Within r2SCAN+rVV10 with HSE06 band edges, a Si_N center in C12H16CaK2N12O16 (#12) (site 8j at 0.1 0.27 0.59) (remark: further charges may be stable) is found to have a zero phonon line (hole capture at charge -1) of 3.74 eV, a relaxation energy (hole capture at charge -1) of 0.95 eV, a mean phonon energy (hole capture at charge -1) of 117 meV, a classical barrier to nonradiative capture (hole capture at charge -1) of 2.04 eV, an emission peak if radiative (hole capture at charge -1) of 2.79 eV and an emission width at 300 K (hole capture at charge -1) of 0.79 eV.